CGe₇Si₆Ta₂ [P3m1] / PBE (remark: doubtful: it includes the strain energy of another functional's geometry) / E_f: 0.50 eV atom⁻¹
MoWO6 [Amm2], +0.8% biaxial strain in the (001) plane / PBEsol (remark: doubtful) / harmonic mean of the directional hole effective masses: 1.622 mₑ
HfPtS2Se2 [P2/m] / r2SCAN (remark: doubtful: it includes the strain energy of another functional's geometry) / E_f: -1.00 eV atom⁻¹
rock-salt silver fluoride [Fm3̄m], [001] axis strained by +2.4%, remaining dimensions unchanged / LDA (remark: doubtful) / N(E) within ~0.2 eV of EF: 0.239 states/eV per atom
CS₂Ti₂ [I4/mmm] / PBE+D3(BJ) / Voigt–Reuss–Hill shear modulus: 43.54 GPa / Young's modulus (Voigt–Reuss–Hill average): 107.3 GPa / elastic stiffness constant C11: 296.4 GPa / elastic stiffness constant C12: 87.26 GPa / elastic stiffness constant C13: 20.44 GPa / elastic stiffness constant C33: 36.46 GPa
FeO₄RbSi [Pna2₁] / PBE+U / maximum spin magnetic moment on a single atom: 4.250 μ_B
MoRu9 [P-6m2], -1.5% biaxial strain in the (0001) plane / PET-OMat-S (machine-learned potential) / strain energy: 12.23 meV per atom / mean in-plane normal stress in the tension-positive convention: -9.660 GPa
Ba₂O₆SnZr [P4/mmm] / RPBE / E_f: -2.67 eV atom⁻¹
Li2InGaO4 [P-6m2] / PBE / lowest zone-centre optic mode frequency (negative when imaginary): -148.3 1/cm
O₆PbSnTi₂ [P4/mmm] / MACE-MPA-0 (machine-learned potential) / volume per atom: 12.4 A^3/atom
LuO₃Y [P6₃/mmc] / HSE06@PBE / calculated direct band gap: 4.809 eV
SSe₃TeZn₅ [Imm2], (001)-plane biaxial strain: +1.5% / PBEsol / volume per atom: 23.0 A^3/atom
Ba₂O₆SSr [Fm3̄m] / PET-MAD-S 1.6 (machine-learned potential) / volume per atom: 13.6 A^3/atom
KHF2 [I4/mcm], +2.4% biaxial strain in the (110) plane, other dimensions held / SCAN / calculated direct band gap: 8.061 eV
CdO₁₀Sn₄Zn [Amm2], (010)-plane biaxial strain: +2% / MACE-MPA-0 (machine-learned potential) / volume per atom: 14.4 A^3/atom
PdV2S4Se2, sheet, on the lattice of PdTa2S4Se2 / PBE / average nearest-neighbor distance ⟨dNN⟩: 2.418 angstrom / thickness between the outermost atoms: 3.405 angstrom / average distance from the V site to its 7 nearest neighbors: 2.496 angstrom